1. Ca$_6$PN$_2$Br$_3$ [C2/m]: r2SCAN electron mass 16° off the [10−1] direction 0.60 mₑ, electron mass 11° off the [101] direction 0.67 mₑ, electron m* (∥ b) 0.69 mₑ
2. LiPtBr4 [P21/c]: r²SCAN+rVV10 electron m* (∥ b) 3.9 mₑ, m$_e$* along a 13 mₑ, m$_e$* (⊥ ab) 36 mₑ
3. Li$_2$CuN [Pnma]: r2SCAN m$_e$* along a 0.22 mₑ, electron effective mass along c 0.29 mₑ, electron m* (∥ b) 0.41 mₑ
4. Ag(NH$_3$)$_2$F·2NH$_3$ [Pnna]: r²SCAN+rVV10 electron m* (∥ b) 0.47 mₑ, m$_e$* along a 0.75 mₑ, electron effective mass along c 1.3 mₑ
5. K$_3$Ce$_2$ScS$_6$ [C2/m]: r²SCAN+rVV10 electron mass 8° off the [101] direction 0.93 mₑ, electron m* (∥ b) 0.95 mₑ, electron mass 4° off the [10−1] direction 1.1 mₑ
6. ordered Na$_{0.75}$Li$_{0.25}$NO$_3$ [R32]: r2SCAN conduction-band effective mass parallel to the ab plane 1.5 mₑ, electron effective mass along c 4.7 mₑ
7. Pt2IrO6 [C2/m]: r²SCAN+rVV10 electron mass 24° off the [101] direction 1.6 mₑ, electron m* (∥ b) 5.8 mₑ, electron mass 18° off the [10−1] direction 8.1 mₑ
8. CsLi$_2$OsCl$_8$ [P-1]: r²SCAN+rVV10 conduction-band effective mass at 2° from the c axis 14 mₑ
9. hexagonal FeInO$_3$ [P6$_3$/mmc]: r²SCAN+U conduction-band effective mass parallel to the ab plane 2.0 mₑ, electron effective mass along c 31 mₑ
10. ZnGa$_2$Se$_2$S$_2$ [C2]: r2SCAN electron mass 4° off the [10−1] direction 0.20 mₑ, electron mass 22° off the [101] direction 0.21 mₑ, electron m* (∥ b) 0.25 mₑ
11. C26H16N6 [P-1]: r²SCAN+rVV10 m$_e$* along a 2.1 mₑ, electron effective mass m* along a direction tilted 15° from the reciprocal axis b* 32 mₑ
12. K$_2$NaThF$_8$ [Pmmm]: r2SCAN electron m* (∥ b) 5.7 mₑ